Calculated properties

| Crystal | Theory | Remark | Binding energy of the free neutral atom to the sheet (positive if bound) [eV] |
|---|---|---|---|
| substrate-free 1L 2H-WTe₂ with one O adatom | r2SCAN+rVV10 | the same atoms are lower as another defect; not checked against measurements | 2.76 |
| interstitial C inside the layer in free-standing monolayer 2H-WSe2 | rev-vdW-DF2 | the same atoms are lower as another defect; not checked against measurements | 4.37 |
| extra Cl atom on the surface of free-standing puckered monolayer SnS | HSE06 | not checked against measurements | 1.96 |
| isolated Hf adatom on an unsupported 1T-HfSe₂ monolayer | rev-vdW-DF2 | depends on the cell's size; not checked against measurements | 4.89 |